rock-salt HfN [Fm-3m], at 10 GPa by DFT (LDA) => bulk modulus B_0 352 GPa; vs expt.: HfN (Fm-3m) at ambient pressure: bulk modulus 260 GPa
trigonal ordered Na1.5Li1.5As [P3m1] by DFT-PBE (remark: without LO-TO splitting) => highest-frequency Γ mode without LO–TO splitting 330 cm^-1
orthorhombic In3GaNSb3 [Pmm2] by DFT-PBEsol => lowest zone-center optical phonon frequency (negative if imaginary) 28.19 cm^-1
tetragonal Cu4BN2Cl [P4/mmm] by vdW-DF-cx => volume 12 Å3/atom
rhombohedral CoPt2NiSi2 [R3m], at 12 GPa by DFT-r2SCAN => (V − V_0)/V_0 -5.340 %
BiSbSeTe2 [R3m] by GW (G0W0@PBE) (remark: doubtful: the gap is so narrow that the bands may be crossed or inverted) => calculated minimum direct energy gap 0.125 eV
Ag2InSn [P-6m2], +1.5% uniaxial strain along [0001] by PET-MAD-S 1.6 (machine-learned potential) => volume 21 Å3/atom
CsCl-type AuMg, uniaxially strained by +3.6% along [001], zero transverse strain by DFT-PBE => average nearest-neighbour interatomic distance 2.895 angstrom, smallest first-neighbour distance of gold 2.895 angstrom, maximum distance from Au to its first-shell neighbors 2.895 angstrom
SiGe [R-3m], +3% biaxial strain in the (10-10) plane by Tersoff (force field) => lowest zone-center optical phonon frequency (negative if imaginary) 142.8 cm^-1
orthorhombic NiGe [Pnma], -3.6% (001) biaxial strain, out-of-plane dimension fixed by MACE-MPA-0 (machine-learned potential) => strain energy per atom 38.35 meV per atom, average in-plane normal stress (+ tensile, − compressive) -13.77 GPa
monoclinic Ag9InSn2 [P2] by DFT-PBEsol (remark: doubtful) => average nearest-neighbour interatomic distance 2.881 angstrom
MoN [P63/mmc], -2% biaxial strain in the (0001) plane by PBE+rVV10L => density of states at the Fermi energy 0.362 states/eV per atom, strain energy per atom 19.42 meV per atom, average in-plane normal stress (+ tensile, − compressive) -15.82 GPa